Computed values

| crystal | space group | case | method | result |
|---|---|---|---|---|
| Ir2CoPdSi2 | P3m1 | - | r2SCAN+rVV10 | density of states within about 0.4 eV of the Fermi level 0.486 states/eV per atom; spin polarisation near the Fermi level -22.57 %; largest spin moment on one atom 1.611 μB |
| Zn2SmGe2 | I4/mmm, No. 139 | - | PBEsol | calculated band gap 0.00 eV |
| Cu2Al2GeO6 | C2/m | - | SevenNet-l3i5 (machine-learned potential) | energy of formation -1.89 eV per atom |
| C2F6Hg2O6S2 | P-1, No. 2 | pressurized to 3 GPa | HSE06+D3(BJ) | calculated smallest direct gap 4.958 eV |